Simulation summary

an isolated pair of neutral La and W atoms (lowest electronic state found, relative to the separate atoms) was studied in scalar-relativistic ωB97M-V (remark: not checked against measurements), where its pair potential V(r) at r = 0.4 Å equals 8750.3 eV, its pair potential V(r) at r = 0.45 Å equals 6053.1 eV, its pair potential V(r) at r = 0.5 Å equals 4337.6 eV, its pair potential V(r) at r = 0.6 Å equals 2378.1 eV, its pair potential V(r) at r = 0.7 Å equals 1359.2 eV and its pair potential V(r) at r = 0.8 Å equals 804.2 eV.
a free-standing (100) slab of polar orthorhombic (Pca21) HfO2 with 6 cation layers (polar axis c, 1×2 cell, bare, doped with 1 Ti for Hf per 51 Å² cell, dopants in the second cation layer) was studied in PBEsol on r2SCAN+rVV10 geometries (remark: not checked against measurements), where its E_sol vs. TiO2 (rutile, consumed) and HfO2 (monoclinic, released) equals -0.008 eV per Ti and its doping-induced change in the vacuum level difference (dopant-side surface minus opposite surface) equals -0.02 eV.
monoclinic (P21/c) HfO2 with Gd on 6.25% of the cation sites and compensating vacancies on 1.56% of the O sites (clamped to the polar phase's (001) plane at +1% biaxial strain, in its own lowest orientation, one quasi-random Hf30Gd2O63 cell) was studied in r2SCAN+rVV10 (remark: not checked against measurements), where its εr^S (static, mean) equals 17.6, its static permittivity normal to the film at fixed strain, with its long axis along the film's normal and its twofold axis in the film's plane equals 15.0, its mean high-frequency relative permittivity equals 4.54, its lowest eigenvalue of the clamped static dielectric tensor equals 14.6, its median principal value of the static relative permittivity tensor, constant strain equals 18.9 and its largest principal static dielectric constant at fixed strain equals 19.4.
Within rev-vdW-DF2//r2SCAN+rVV10, the reaction C4H4N* + H2 → pyrrole + H* at a full inhibitor layer of pyrrole (bound by pyrrole + OH* → C4H4N* + H2O; 2.7 per nm²) on amorphous Al2O3 with 7.2×10¹⁴ OH/cm² (1.11 nm² of surface per supercell) (remark: r2SCAN+rVV10 missed its lab check on layers' densities and losses; one patch of a glass that a learned potential made; the slab has a lower form) is found to have an energy of the adsorbed products relative to the separated reactants of 0.86 eV, a reaction energy between isolated reactants and isolated products of 1.50 eV and a gaseous product desorption energy of 0.64 eV.
Within PBE0-D4//rev-vdW-DF2, solid W(C8H10)(CO)3 (C8H10 has SMILES Cc1cccc(C)c1) (molecular crystal, space group P21/m, 2 formula units per primitive cell, hypothetical packing copied from the Cr analogue) (remark: the same calculation in rev-vdW-DF2 missed its lab check on differences between like compounds; melting and decomposition are ignored; this method overstates metal-organics' vapor pressures, on average over tenfold) is found to have a vapour pressure at 25 °C expressed as log₁₀(p/Pa) of -2.4, a vapour pressure at 100 °C expressed as log₁₀(p/Pa) of 1.2, a vapour pressure at 150 °C expressed as log₁₀(p/Pa) of 2.9, a vapour pressure at 200 °C expressed as log₁₀(p/Pa) of 4.3 and a solid–vapour equilibrium temperature at 1 Torr of 398 K.
Within PBEsol ΔSCF on r2SCAN+rVV10 geometries, a C atom (in CH; bonded to H, and to 3 Rh of the surface) of reacted CH2 (split into CH (on Rh) and H (on Rh)) on bare Rh(111) (coverage 1.01 per nm²) (remark: other products may be lower) is found to have a C 1s core-level binding energy relative to EF (calibrated against one experimental peak) of 283.61 eV.
Within r2SCAN, an O atom (bonded to 1 In, 1 Ga and 1 Zn; 2.94 Å from the defect) at an O vacancy holding one H (charge -1; as H on metal; the missing O was bonded to 2 In, 1 Ga and 1 Zn; nearest metals Ga at 1.8 Å, In at 1.9 Å, Zn at 2.6 Å, In at 3.0 Å and Ga at 3.6 Å) in a-InGaZnO (In:Ga:Zn = 1:3:2) (remark: such values missed their lab check; a learned potential made the glass; it may ionize in a larger cell; metals trap two of the electrons, and in HSE06 such forms are almost never as stable as charge +1) is found to have a C_Q(¹⁷O) of 5.00 MHz and a quadrupolar asymmetry parameter ηQ of 0.70.
Within a mean-field microkinetic model on optB88-vdW//rev-vdW-DF2 (worse than guessing on published processes), iridium thermal ALD on the Ir(111) surface by alternating Ir(CH2CHCH2)3 and O3 pulses (doses: 10 Pa for 2 s then 100 Pa for 10 s, with 5 s purges) (remark: this model missed its lab check; the precursor already loosens a ligand as it lands; the model has no sink for the precursor's carbon, so any that stays limits growth; saturation is unsure, as dense layers rebuild the surface; self-limited growth) is found to have a net Ir GPC at 200 °C of 1.7 atoms/nm² and a net Ir GPC at 300 °C of 1.9 atoms/nm².
F_i in silicon (charge +1, atom: Si with 1 F at 1.75 Å and 3 Si at 2.33 Å, 1.7 Å from the defect) was studied in PBEsol ΔSCF on r2SCAN geometries (remark: such values missed their lab check; one k-point can split like atoms by about 0.3 eV; the frozen core may make Si's shifts 10 to 20% too large), where its EB(Si 2p) − EB(Si 2p, perfect crystal) equals 1.42 eV.
the dissociative attachment process e + TiFCl3 → F + TiCl3⁻ in the gas phase was studied in ωB97M-V//ωB97X-D3(BJ) (remark: not checked against measurements; unsure, as CCSD(T) disagrees), where its 0 K thermochemical threshold energy equals 3.08 eV.
the surface reaction RhF5* → RhF4* + F* on the Si-terminated MnP-type RhSi(011) surface (axes b < a < c) was studied in rev-vdW-DF2 (remark: this method missed its lab check; the saddle is mainly another motion than the bond's breaking; further bonds break past the saddle), where its activation barrier relative to the adsorbed reactant equals 0.07 eV.
Within RPBE//rev-vdW-DF2, CH3CH(CH2)NC(CH3)NCH(CH3)CH3/CoSi(100) with mixed Co/Si termination (remark: the same calculation in rev-vdW-DF2 missed its lab check) is found to have a reaction energy to form it from the gases CH4, NH3 and H2 of 8.33 eV.